First-principles data

surface reaction CH3OH(ads) → CH3(ads) + OH(ads) on N(CH3)2-covered Mo(321) (3.6 N(CH3)2 per nm²), slab area 1.11 × 10⁻¹⁴ cm² per cell
functional: optB88-vdW//rev-vdW-DF2
remark: the same calculation in rev-vdW-DF2 missed its lab check on clean surfaces' barriers
Ea from the adsorbed reactant: 0.71 eV
reverse activation barrier from the separately adsorbed products: 2.78 eV
ETS − E(gas-phase reactant): 0.28 eV
TS energy shift, covered minus clean surface, gas-referenced: 0.61 eV

gaseous Hf(NHMe)(NMe2)3, name: tris(dimethylamido)(methylamido)hafnium
functional: G0W0@ωB97X-D3(BJ)//ωB97X-D3(BJ)
remark: not checked against measurements
binding energy of occupied level 19 counted down from the HOMO, degenerate levels counted once: 26.0 eV
binding energy of occupied level 20 counted down from the HOMO, degenerate levels counted once: 26.8 eV
binding energy of occupied level 21 counted down from the HOMO, degenerate levels counted once: 39.2 eV

tetragonal MgZnSe2 (magnesium zinc selenide) (space group P-4m2, #115), palladium replacing zinc (Pd_{Zn}), ordered alloy
functional: r2SCAN+rVV10
shortest Pd–Se bond length, q = +1: 2.50 angstrom
displacement of Pd from the lattice site in charge state +1: 0.01 angstrom
shortest Pd–Se bond length, q = 0: 2.51 angstrom
displacement of Pd from the lattice site in charge state 0: 0.26 angstrom
shortest Pd–Se bond length, q = -1: 2.48 angstrom
displacement of Pd from the lattice site in charge state -1: 0.51 angstrom

O vacancy near the SiO2/Si0.5Ge0.5(001) interface, Si0.5Ge0.5 coherently strained to Si, 0.4 Å from interface 1 in a-SiO2, coordinated by 2 Si
functional: hybrid DFT (HSE06)
remark: one site in one model; one charge is only metastable; this method missed its lab check
(+2/0) charge transition level above the VBM of amorphous SiO2: 2.46 eV
conduction band minimum of amorphous SiO2 minus the (+2/0) charge transition level: 5.01 eV
(+1/0) charge transition level above the VBM of Si0.5Ge0.5: -3.00 eV
Ec − E(+1/0), Si0.5Ge0.5: 3.74 eV
(+1/0) charge transition level above the VBM of amorphous SiO2: 1.01 eV
conduction band minimum of amorphous SiO2 minus the (+1/0) charge transition level: 6.46 eV

AlCl3* on acac-precovered Al3Sc(111) (mixed Al–Sc termination, 2.5 acac ligands/nm²), 2.03 nm² cell, acac: acetylacetonate
functional: r2SCAN+rVV10//rev-vdW-DF2
remark: the same calculation in rev-vdW-DF2 missed its lab check on clean surfaces; the layer rearranges into a higher form than its reference, and a lower one may exist
energy of adsorption (negative = exothermic): -1.89 eV

sapphire (aluminum oxide), fluorine-vacancy pair (F_{O}–V_{O}), spin-polarized, total moment 0 μB at charge state +3 and 1 μB at charge state +2, not the lowest-energy structure but a metastable one at charge state +2
functional: HISS
remark: the pair isn't bound at some charges; such values missed their lab check
E(q = +3, Req of q = +2) − E(q = +3, Req of q = +3): 1.85 eV
Huang–Rhys factor for lattice relaxation after the charge-state change +2 → +3, evaluated in charge state +3: 31
effective phonon energy at charge +3, +3/+2 configuration coordinate: 53 meV
E(q = +2, Req of q = +3) − E(q = +2, Req of q = +2): 1.77 eV
Huang–Rhys factor for lattice relaxation after the charge-state change +3 → +2, evaluated in charge state +2: 30
effective phonon energy at charge +2, +3/+2 configuration coordinate: 52 meV

bond scission Rh(CH2CHCH2)(CO)2* → Rh(CO)2* + CH2CHCH2* on Si-terminated MnP-structure RhSi(011) (b < a < c) bearing 12.6 Si per nm², slab area 1.58 × 10⁻¹⁴ cm² per cell
functional: rev-vdW-DF2
remark: the search may have missed a lower arrangement of the layer
Rh–C distance in the transition state, breaking bond: 3.33 angstrom
ν‡ (magnitude of the imaginary frequency, fixed slab): 63 cm⁻¹
q_ads(TS), net Bader charge: -1.01 e
zero-point vibrational energy correction to the forward reaction barrier: -0.03 eV

wurtzite gallium(III) nitride (space group P63mc, #186), boron-lithium pair (B_{Ga}–Li_{i}), charge +1, atom: B with 4 N at 1.58 to 1.78 Å and 1 Li at 2.11 Å, part of the defect
functional: HSE06 ΔSCF on r2SCAN geometries
remark: such values missed their lab check, which had only other elements
B 1s XPS chemical shift vs. B on the Ga site (q = 0): 0.61 eV